Computed values

Crystal & Space group & Functional & Result \\
\hline
CoAl2 & Fd-3m & phonons alone in r2SCAN, at 300 K & electron mean free path at 300 K 5.4 nm; ρph(300 K) 28.22 μΩ·cm \\
In3GeO6 & R-3, no. 148 & phonons alone in PBEsol, at 300 K & electron mean free path at 300 K 17.0 nm \\